DFT results

With WC, we obtain for InGa2Zn in P4/mmm (remark: doubtful) a mean Fermi velocity of 12.28 10⁵ m/s. Calculations on InAl3P2As2 in P-4m2 with DFT-PBEsol yield a calculated smallest direct gap of 1.218 eV.